Computed values

Mo$_2$C$_8$O$_2$NCl$_4$ in Cmmm; r²SCAN, from the optical spectrum; Drude plasma energy ħω_p: 3.56 eV
MnRuAl$_2$ in Fm$\bar{3}$m; r²SCAN, from the optical spectrum; Drude plasma energy ħω_p: 4.73 eV